BaMgGa3 (I-4m2)
functional: DFT (r2SCAN)
real part of the dielectric function at 633 nm: 1.6
Im(ε) at 633 nm: 25

SrSc2Ni3 (P4/mmm)
functional: DFT (r2SCAN)
real part of the dielectric function at 633 nm: -2.9
Im(ε) at 633 nm: 9.9

WSnCu₆S₈ (P4̄m2, No. 115)
functional: DFT (r2SCAN)
real part of the dielectric function at 633 nm: 5.9
Im(ε) at 633 nm: 10

CuPdMgSc (F4̄3m, No. 216)
functional: DFT (r2SCAN)
real part of the dielectric function at 633 nm: -5.4
Im(ε) at 633 nm: 3.8

Rh₅Ba₂As₄ (Fmmm, No. 69)
functional: DFT (r2SCAN)
real part of the dielectric function at 633 nm: 3.3
Im(ε) at 633 nm: 14

SnRh₂As (P2₁/m, No. 11)
functional: DFT (r2SCAN)
real part of the dielectric function at 633 nm: 5.1
Im(ε) at 633 nm: 22

AlRhCoMg (F4̄3m, No. 216)
functional: DFT (r2SCAN)
real part of the dielectric function at 633 nm: -8.4
Im(ε) at 633 nm: 25

Pd₃ZrSc (C2/m, No. 12)
functional: DFT (r2SCAN)
real part of the dielectric function at 633 nm: 2.2
Im(ε) at 633 nm: 14

Sc₃SeS₂ (Immm, No. 71)
functional: DFT (r2SCAN)
real part of the dielectric function at 633 nm: -5.4
Im(ε) at 633 nm: 3.0

Au6ZnAl (P-6m2)
functional: DFT (r2SCAN)
real part of the dielectric function at 633 nm: -15
Im(ε) at 633 nm: 6.1

Ag₂YLa₂ (P2₁/m, No. 11)
functional: DFT (r2SCAN)
real part of the dielectric function at 633 nm: -9.4
Im(ε) at 633 nm: 18

GaRhMg₂Sr (P4/mmm, No. 123)
functional: DFT (r2SCAN)
real part of the dielectric function at 633 nm: 6.8
Im(ε) at 633 nm: 10

In₃Mg₆Ba₂ (P6̄2m, No. 189)
functional: DFT (r2SCAN)
real part of the dielectric function at 633 nm: -2.9
Im(ε) at 633 nm: 14

Au₄YCa₂Sr (R3̄m, No. 166)
functional: DFT (r2SCAN)
real part of the dielectric function at 633 nm: -5.4
Im(ε) at 633 nm: 4.4

InAu₂La₈ (C2/m, No. 12)
functional: DFT (r2SCAN)
real part of the dielectric function at 633 nm: -11
Im(ε) at 633 nm: 23

Bi₈AuPd₃ (R3̄, No. 148)
functional: r2SCAN+rVV10
real part of the dielectric function at 633 nm: -11
Im(ε) at 633 nm: 29

Pt₅VGe (P4/mmm, No. 123)
functional: DFT (r2SCAN)
real part of the dielectric function at 633 nm: 13
Im(ε) at 633 nm: 37

Sr₃P (R3̄m, No. 166)
functional: r2SCAN+rVV10
real part of the dielectric function at 633 nm: 0.17
Im(ε) at 633 nm: 5.5

Nb₄Ta₂Si₅ (Ibam, No. 72)
functional: DFT (r2SCAN)
real part of the dielectric function at 633 nm: 3.9
Im(ε) at 633 nm: 19

BiCa₂F₂ (I4/mmm, No. 139)
functional: DFT (r2SCAN)
real part of the dielectric function at 633 nm: -1.3
Im(ε) at 633 nm: 0.33

Sn₂Ga₃PtCa₃ (P6̄2m, No. 189)
functional: DFT (r2SCAN)
real part of the dielectric function at 633 nm: -0.38
Im(ε) at 633 nm: 24

Ni2Ir (Immm)
functional: DFT (r2SCAN)
real part of the dielectric function at 633 nm: -15
Im(ε) at 633 nm: 30

AlPt₂ (Pmma, No. 51)
functional: DFT (r2SCAN)
real part of the dielectric function at 633 nm: -2.9
Im(ε) at 633 nm: 37

La₃GeN (P4/mbm, No. 127)
functional: r2SCAN+rVV10
real part of the dielectric function at 633 nm: 5.4
Im(ε) at 633 nm: 13